First-principles data

Q: What does LAK on r²SCAN geometries give for a Ga atom (with a share of the trapped electrons; neighbours O at 1.89 and 1.95 Å; H at 1.62 Å; nearest metal In at 2.61 Å; 1.59 Å from the defect) at an O vacancy with one H 2.6 Å away (charge -1; as H on metal; the missing O was bonded to 1 In, 1 Ga and 1 Zn; the metals nearest to the vacant site are In at 1.5 Å, Ga at 1.6 Å, Ga at 2.6 Å, Ga at 3.5 Å and Ga at 3.6 Å) in non-crystalline InGaZnO$_4$ (remark: such values missed their lab check; a learned potential made the glass; the structure isn't a minimum in HSE06; metals trap two of the electrons, and in HSE06 such forms are almost never as stable as charge +1)?
A: The quadrupole coupling C_Q of ⁷¹Ga is -24.7 MHz and the field-gradient asymmetry η is 0.77.

Task: estimate the HSE06 result for the Sn$_\text{In}$–Va$_\text{P}$ pair in ZB InP (charge +1, spin 1/2, about Cs symmetry, nucleus: In with 4 P at 2.55 to 2.57 Å, 7.27 Å from the atom with the most spin, mean of 2 alike) (remark: this charge is never the stable one; the isotropic part lacks core polarization).
Answer: principal ¹¹⁵In hyperfine value (smallest in size) 78.4 MHz, principal ¹¹⁵In hyperfine value (middle in size) 79.6 MHz and principal ¹¹⁵In hyperfine value (largest in size) 92.9 MHz

Q: What does r²SCAN-D4/SMD//B3LYP-D4 give for the aqueous cleavage of the Si-N bond of Si(NH2)2(OH)-NHSiH3 (a cluster model of silicon nitride) by HF (no further explicit waters, etchant at 1 mol/L, associative path) (remark: this method missed its lab check)?
A: The Gibbs energy of the reactant complex relative to the separated reactants (25 °C) is -21.2 kJ/mol, the Gibbs energy of the first transition state relative to the separated reactants (Si-F forms, 25 °C) is 6.2 kJ/mol, the Gibbs energy of the first intermediate relative to the separated reactants (adduct, 25 °C) is -80.8 kJ/mol, the Gibbs energy of the second transition state relative to the separated reactants (H transfer, 25 °C) is 22.6 kJ/mol, the Gibbs energy of the second intermediate relative to the separated reactants (adduct, 25 °C) is -18.5 kJ/mol and the Gibbs energy of the third transition state relative to the separated reactants (Si-N breaks, 25 °C) is -12.2 kJ/mol.

Q: What does rev-vdW-DF2//r²SCAN+rVV10 give for the etch step (*Ge)(*GeF)2GeF + HCl(g) → (*Ge)(*GeF)GeClF + *GeHF (HCl breaking the Ge-Ge chain bond) on F-Ge(110) surface with each top Ge atom singly terminated (cell area 1.36 nm²) (remark: not checked against measurements; other bonds change too)?
A: The reaction energy (from the separated reactants to the product, at the best site found) is 0.35 eV.

Task: estimate the PBE0-D3(BJ)/SMD//B3LYP-D4 result for the aqueous oxidation of the Si-Ge bond of Si(GeH3)2(OH)-GeH3 (a cluster model of SiGe) by H2O2 with HCl (3 further explicit waters, etchant at 1 mol/L, its parts already together, multistep oxidation) (remark: this method missed its lab check).
Answer: Gibbs energy of the reactant complex relative to the separated reactants (25 °C) 15.6 kJ/mol, Gibbs energy of the intermediate relative to the separated reactants (adduct, 25 °C) 61.5 kJ/mol and Gibbs energy of the product complex relative to the separated reactants (25 °C) -428.7 kJ/mol

Q: What does PBEsol give for manganese incorporated on the aluminum sublattice at the Σ5 (210) symmetric tilt grain boundary about [001] in CsCl-type RuAl (0.84 solutes per nm² of boundary)?
A: The magnetic moment of the Mn solute is 2.61 μB.

Q: What does B2GP-PLYP-D3(BJ)//ωB97X-D3(BJ) give for the gas-phase dissociation W(vtms)(CO)4 → W(vtms)(CO)3 + CO (vtms: vinyltrimethylsilane) (remark: not checked against measurements)?
A: The bond dissociation energy at 0 K is 1.57 eV.

Q: What does RPBE at r²SCAN's lattice give for the S$_\text{Si}$–C$_\text{i}$ pair in diamond cubic Si (charge +1, Cs symmetry, local vibrational mode: the 2nd highest of 2)?
A: The harmonic wavenumber (64-site cell, one k-point) is 770 cm-1.

Q: What does HSE06 give for the point defect Co$_\text{Al}$ in wurtzite AlN (space group P6$_3$mc) (charge -1, spin 3/2, about C3v symmetry, nucleus: Co with 4 N at 2.02 to 2.03 Å, part of the defect and with the most spin)?
A: The net spin on the atom (in its Voronoi cell) is 2.654 electrons, the net s spin on the atom (in its PAW sphere) is 0.012 electrons, the net p spin on the atom (in its PAW sphere) is 0.069 electrons and the net d spin on the atom (in its PAW sphere) is 2.510 electrons.

Q: What does r²SCAN-D4/SMD//B3LYP-D4 with 12 explicit outer waters give for the couple [WO$_2$Cl(OH)$_2$(H$_2$O)]⁻(aq)/[WOCl(OH)$_4$]²⁻(aq) (remark: the method's mean absolute error on like measurements is 0.30 V)?
A: The standard reduction potential vs SHE is -1.20 V.

Q: What does r²SCAN+rVV10 give for the band of the bend of OH bonded to Si (mixed with the Si-O stretch of OH bonded to Si; the lower in wavenumber of 2 such; one mode per cell) at the reacting site before the step O-HfCl3* + NH3 → O-HfCl2(NH2)* + HCl (earlier: HfCl4 binds at O-H and loses Cl as HCl) on α-cristobalite SiO2(101) with 4.9 single silanols per nm² (1.6 nm² cell) (remark: not checked against measurements)?
A: The infrared intensity (per cell, field normal to the surface) is 98 km/mol.

Q: What does r²SCAN+rVV10 give for one Ar atom in glassy As$_2$Se$_3$ (at rest in the lowest-energy site of one cell, centered 2.69 Å from the nearest atom of the pristine glass, shortest contact Ar–Se 3.35 Å) (remark: a learned potential made the glass)?
A: The Bader charge of Ar is -0.04 e, the largest displacement of an atom of the glass is 0.78 Å and the strain energy of the glass is 0.12 eV.

Task: estimate the rev-vdW-DF2 result for gaseous Fe(C6H6NO2)3 (C6H6NO2 has SMILES CC(=O)C(C#N)=C(C)[O-]) (from the crystal with space group P21/c, 8 formula units per primitive cell).
Answer: dipole moment 1.58 D and mean Fe-O bond length 2.013 Å

Task: estimate the RPBE//rev-vdW-DF2 result for the reaction MoBr* → Mo* + Br* on Mo/Si-terminated tetragonal MoSi2(110) (remark: the saddle has no imaginary mode on a rigid slab).
Answer: activation barrier from the adsorbed reactant 1.00 eV

Q: What does DD-PBE0 on HSE06 geometries give for the Ga$_\text{In}$–N$_\text{O}$ pair in bixbyite In$_2$O$_3$ (space group Ia-3) (defect charge +3, spin quantum number 1, In lattice site coordinated to 6 O, ⟨d⟩ = 2.19 Å, point symmetry approx. C1) (remark: the ground state is unsure)?
A: The net spin on all the Ga atoms is 0.04 electrons, the net spin on all the In atoms is 0.03 electrons, the net spin on all the N atoms is 1.16 electrons and the net spin on all the O atoms is 0.77 electrons.

Q: What does transition-state theory on PBEsol with r²SCAN+rVV10's prefactor give for an individual Co adatom on Au(111) at +1.5% (tensile) in-plane biaxial strain (remark: not checked against measurements)?
A: The rate per path of hopping in the easiest direction (25 °C) is 3.9e+10 s⁻¹ and the rate per path of hopping in the easiest direction (100 °C) is 9.3e+10 s⁻¹.

Q: What does HSE06 give for the Al$_\text{Zr}$–Cl$_\text{O}$ pair in monoclinic ZrO$_2$ (space group P2$_1$/c) (charge -1, spin 1/2, on the O site with 3 Zr at a mean 2.09 Å, about C1 symmetry, nucleus: O with 4 Zr at 2.12 to 2.30 Å, 2.12 Å from the atom with the most spin)?
A: The isotropic ¹⁷O hyperfine coupling a is 1.20 MHz, the axial ¹⁷O hyperfine coupling b (A∥ = a + 2b) is -6.53 MHz, the quadrupole coupling eQVzz/h of ¹⁷O is 0.29 MHz, the field-gradient asymmetry η is 0.87, the net spin on the atom (in its Voronoi cell) is 0.073 electrons and the net p spin on the atom (in its PAW sphere) is 0.015 electrons.

Q: What does HSE06 give for the C$_\text{O}$–Ge$_\text{Ga}$ pair in monoclinic Ga$_2$O$_3$ (charge 0, spin 1/2, on the Ga site with 4 O at a mean 1.84 Å and the O site with 3 Ga at a mean 1.87 Å, about C1 symmetry, nucleus: Ga with 3 O at 1.85 to 1.90 Å and 1 C at 1.89 Å, 1.89 Å from the atom with the most spin) (remark: the isotropic part lacks core polarization)?
A: The principal ⁶⁹Ga hyperfine value (smallest in size) is -159 MHz, the principal ⁶⁹Ga hyperfine value (middle in size) is -173 MHz and the principal ⁶⁹Ga hyperfine value (largest in size) is -177 MHz.

Q: What does rev-vdW-DF2 give for CH3C(CH2)NH2 adsorbed on Pt(111) (remark: this method missed its lab check)?
A: The adsorption energy (negative if bound) is -2.05 eV and the formation energy (against CH4(g), NH3(g) and H2(g)) is 1.19 eV.

Task: estimate the LAK on r²SCAN geometries result for an O atom (bonded to 2 In and 2 Zn; 1.60 Å from the defect) at an O vacancy holding two H (charge +2; as one H on metal and a hydroxyl; the missing O was bonded to 3 In and 1 Zn; nearest metals Zn at 1.8 Å, In at 2.2 Å, In at 2.3 Å, In at 2.8 Å and In at 3.0 Å) in amorphous In-Zn-O with In:Zn = 1:1 (remark: such values missed their lab check; a learned potential made the glass).
Answer: quadrupole coupling C_Q of ¹⁷O 1.78 MHz

Task: estimate the r²SCAN with a full core hole result for an O atom (neighbours Ga at 1.82 Å (which has 4 O), Ga at 1.89 Å (4 O), Zn at 2.00 Å (4 O)) in amorphous Ga-Zn-O with Ga:Zn = 1:2 (pristine, quenched model 5, 1 eV broadening, energies calibrated against the measured ZnO peak) (remark: such values missed their lab check; a learned potential made the glass).
Answer: onset of the O K-edge absorption (where the cross-section reaches 0.25 Mb) 532.50 eV, centroid of the O K-edge absorption (over 528 to 548 eV) 538.69 eV, peak energy of the O K-edge absorption (1st of 3 peaks) 535.8 eV, peak energy of the O K-edge absorption (2nd of 3 peaks) 540.6 eV and peak energy of the O K-edge absorption (3rd of 3 peaks) 544.3 eV

Task: estimate the PBEsol on HSE06 geometries result for the C$_\text{Si}$–Sc$_\text{Si}$ pair in 4H-SiC (4H polytype, charge 0, spin 1/2, on the hexagonal site of Si and the quasi-cubic site of Si, about Cs symmetry, nucleus: C with 3 C at 1.41 to 1.55 Å, part of the defect, 2.74 Å from the atom with the most spin).
Answer: isotropic ¹³C hyperfine coupling a 11.0 MHz, axial ¹³C hyperfine coupling b (A∥ = a + 2b) -0.59 MHz and net spin on the atom (in its Voronoi cell) 0.003 electrons

Task: estimate the DD-PBE0 on HSE06 geometries result for Si on Ga's site next to interstitial N in wurtzite GaN (space group P63mc) (charge +1, spin 1/2, about Cs symmetry, nucleus: N with 4 Ga at 1.92 to 1.95 Å, 2.85 Å from the atom with the most spin, mean of 2 alike).
Answer: isotropic ¹⁴N hyperfine coupling a 4.37 MHz, axial ¹⁴N hyperfine coupling b (A∥ = a + 2b) 1.27 MHz, quadrupole coupling eQVzz/h of ¹⁴N -0.65 MHz and net spin on the atom (in its Voronoi cell) 0.022 electrons

Q: What does r²SCAN give for wurtzite-type BeO (stress-free, lowest unconstrained path found for polarization reversal in 48 formula units) (remark: not checked against measurements)?
A: The switching barrier is 58.9 meV per formula unit.